First-principles data

Task: estimate the GGA-PBEsol result for Fe2Co3Ge (space group P-3m1).
Answer: lowest optical phonon frequency at Γ (imaginary shown as negative) 157.4 cm^-1

Q: What does PET-OMat-S (machine-learned potential) give for trigonal Ti3TaGa2C2 (titanium tantalum gallium carbide) (space group P3m1, No. 156)?
A: The lowest optical phonon frequency at Γ (imaginary shown as negative) is 76.96 cm^-1.

Task: estimate the PET-OMAD-S (machine-learned potential) result for Pb2Cd2SnSe5 (space group R-3m).
Answer: lowest optical phonon frequency at Γ (imaginary shown as negative) 34.98 cm^-1

Q: What does PET-OMat-S (machine-learned potential) give for Sr4Te3 (space group R-3m)?
A: The lowest optical phonon frequency at Γ (imaginary shown as negative) is 35.26 cm^-1.

Task: estimate the GGA-PBEsol result for Sc4TiSb5 (space group I4/mmm).
Answer: lowest optical phonon frequency at Γ (imaginary shown as negative) 39.85 cm^-1

Q: What does MACE-MPA-0 (machine-learned potential) give for tetragonal BaMnRhP2 (barium manganese rhodium phosphide) (space group I-4m2, No. 119)?
A: The lowest optical phonon frequency at Γ (imaginary shown as negative) is 79.31 cm^-1.

Task: estimate the GGA-PBEsol result for BaFe2Si2 (space group I4/mmm).
Answer: lowest optical phonon frequency at Γ (imaginary shown as negative) 117.6 cm^-1

Task: estimate the PET-OMAD-S+D3(BJ) (machine-learned potential) result for triclinic Sb2SeTe2 (space group P-1, No. 2).
Answer: lowest optical phonon frequency at Γ (imaginary shown as negative) 38.23 cm^-1

Task: estimate the PET-OMAD-S (machine-learned potential) result for hexagonal Sc-Ru-Pd-In compound Sc3Ru2PdIn3 (space group P-62m, No. 189).
Answer: lowest optical phonon frequency at Γ (imaginary shown as negative) 71.44 cm^-1

Task: estimate the SevenNet-0 (machine-learned potential) result for orthorhombic TiVO4 (titanium vanadium oxide) (space group Pmc21, No. 26).
Answer: lowest optical phonon frequency at Γ (imaginary shown as negative) 27.72 cm^-1

Q: What does GGA-PBEsol give for tetragonal Fr2WOCl5 (space group I4mm, No. 107)?
A: The lowest optical phonon frequency at Γ (imaginary shown as negative) is 23.08 cm^-1.

Q: What does GGA-PBEsol give for orthorhombic VWAsP (space group Pmn21, No. 31)?
A: The lowest optical phonon frequency at Γ (imaginary shown as negative) is 119.2 cm^-1.

Q: What does GGA-PBEsol give for tetragonal LaRh2P2 (lanthanum rhodium phosphide) (space group I4/mmm, No. 139)?
A: The lowest optical phonon frequency at Γ (imaginary shown as negative) is 94.35 cm^-1.

Task: estimate the WC result for orthorhombic Ca-Mg-Ni compound Ca2MgNi2 (space group Immm, No. 71).
Answer: lowest optical phonon frequency at Γ (imaginary shown as negative) 128.9 cm^-1

Q: What does r²SCAN give for hexagonal Y2PtAs2 (yttrium platinum arsenide) (space group P63mc, No. 186)?
A: The lowest optical phonon frequency at Γ (imaginary shown as negative) is 45.95 cm^-1.

Q: What does GGA-PBEsol give for hexagonal Y-Pt-Ni compound YPtNi (space group P-62m, No. 189)?
A: The lowest optical phonon frequency at Γ (imaginary shown as negative) is 87.52 cm^-1.

Q: What does SevenNet-l3i5 (machine-learned potential) give for monoclinic LaBiO2Se (space group P21/m, No. 11)?
A: The lowest optical phonon frequency at Γ (imaginary shown as negative) is 54.90 cm^-1.

Q: What does MACE-MPA-0 (machine-learned potential) give for orthorhombic V-Ni compound V2Ni3 (space group Cmcm, No. 63)?
A: The lowest optical phonon frequency at Γ (imaginary shown as negative) is 120.8 cm^-1.

Q: What does MACE-MPA-0 (machine-learned potential) give for SrRhO6I (space group P312)?
A: The lowest optical phonon frequency at Γ (imaginary shown as negative) is 111.0 cm^-1.

Task: estimate the GGA-PBEsol result for tetragonal Mg-Ag-Al compound Mg6AgAl (space group I4/mmm, No. 139).
Answer: lowest optical phonon frequency at Γ (imaginary shown as negative) 72.94 cm^-1

Task: estimate the MACE-MPA-0 (machine-learned potential) result for trigonal Cd2Hg2SSe3 (space group P3m1, No. 156).
Answer: lowest optical phonon frequency at Γ (imaginary shown as negative) 20.99 cm^-1

Q: What does r²SCAN give for orthorhombic CrMn2C (chromium manganese carbide) (space group Cmcm, No. 63)?
A: The lowest optical phonon frequency at Γ (imaginary shown as negative) is 161.4 cm^-1.

Task: estimate the MACE-MPA-0 (machine-learned potential) result for tetragonal La-Sc-Ti-Ir compound LaScTiIr2 (space group I-4m2, No. 119).
Answer: lowest optical phonon frequency at Γ (imaginary shown as negative) 64.13 cm^-1

Task: estimate the GGA-PBEsol result for trigonal Rb2NaIrBr6 (rubidium sodium iridium bromide) (space group P-3m1, No. 164).
Answer: lowest optical phonon frequency at Γ (imaginary shown as negative) 17.54 cm^-1

Q: What does GGA-PBEsol give for monoclinic Cd4HgO5 (cadmium mercury oxide) (space group C2/m, No. 12)?
A: The lowest optical phonon frequency at Γ (imaginary shown as negative) is 65.61 cm^-1.

Task: estimate the vdW-DF result for La4Y4Sc (space group I4/mmm).
Answer: lowest optical phonon frequency at Γ (imaginary shown as negative) 63.94 cm^-1

Task: estimate the GGA-PBEsol result for FrICl2 (space group R-3m).
Answer: lowest optical phonon frequency at Γ (imaginary shown as negative) 39.68 cm^-1

Q: What does EAM (force field) give for trigonal Co-Pd-Ni compound CoPdNi2 (space group P3m1, No. 156)?
A: The lowest optical phonon frequency at Γ (imaginary shown as negative) is 70.31 cm^-1.

Task: estimate the PET-OMAD-S (machine-learned potential) result for tetragonal BaCuSi (barium copper silicide) (space group P4/nmm, No. 129).
Answer: lowest optical phonon frequency at Γ (imaginary shown as negative) 49.43 cm^-1

Q: What does GGA-PBEsol give for monoclinic Ba3Zn4Ge2 (barium zinc germanide) (space group C2/m, No. 12)?
A: The lowest optical phonon frequency at Γ (imaginary shown as negative) is 51.79 cm^-1.

Q: What does PET-OMat-S (machine-learned potential) give for trigonal Fe-Co-Pd compound FeCo3Pd2 (space group P3m1, No. 156)?
A: The lowest optical phonon frequency at Γ (imaginary shown as negative) is 51.17 cm^-1.

Q: What does GGA-PBEsol give for rhombohedral MoSiC2 (space group R3m, No. 160)?
A: The lowest optical phonon frequency at Γ (imaginary shown as negative) is 134.2 cm^-1.